Simulation summary

Task: estimate the HSE06 with spin-orbit coupling where it matters, at 300 K result for InAlS2 [C2/c] (carriers: holes).
Answer: density of states effective mass of holes calculated with the HSE06 hybrid functional 1.21 m_e